First-principles data

* Fe₂Rb₄O₅ (space group C2/c, monoclinic), (101̄) facet, top layer Rb, then a half-occupied layer of O and Rb₂Fe₂O₃, from the bulk band edges: HSE electron affinity 0.20 eV
* Li₄P₂O₈·4H₂O (space group P2₁/c, monoclinic), (100) facet, top layer H, then LiO, from the bulk band edges: r²SCAN electron affinity 1.40 eV